First-principles data

Calculations on GeCl4 adsorbed on Si0.5Ge0.5(100)-(2×1), with one Cl on each dimer atom (1.22 nm² cell) with HSE06-D3(BJ)//r2SCAN+rVV10 (remark: not checked against measurements; one random arrangement of the alloy) yield an E_ads of the molecule (negative = bound) of -0.38 eV.
With rev-vdW-DF2//r2SCAN+rVV10, we obtain for Mo(CO)6 adsorbed on a full inhibitor layer of octylphosphonic acid (bound by OctPO3H2 → PC8H18O3* + ½ H2; 5.0 per nm²), less one molecule per cell, on bare TiN(100) (1.78 nm² cell) (remark: not checked against measurements) an E_ads of the molecule (negative = bound) of -0.44 eV.
With HSE06-D3(BJ)//r2SCAN+rVV10, we obtain for H2O adsorbed on a full inhibitor layer of trimethoxy(phenyl)silane (bound by SiPh(OMe)3 + H* → SiC8H11O2* + CH4O; 2.5 per nm²) on amorphous HfO₂ with 6.7×10¹⁴ OH/cm² (1.19 nm² cell) (remark: r2SCAN+rVV10 missed its lab check on layers' densities and losses; one patch of a glass that a learned potential made) an E_ads of the molecule (negative = bound) of -0.62 eV.
With rev-vdW-DF2//r2SCAN+rVV10, we obtain for bis(ethylcyclopentadienyl)ruthenium adsorbed on a full inhibitor layer of butanethiol (bound by BuSH → C4H9S* + ½ H2; 5.7 per nm²) on Ru(0001), with a quarter layer of O in hcp hollows (2×2) (1.76 nm² cell) (remark: not checked against measurements) an E_ads of the molecule (negative = bound) of -0.45 eV.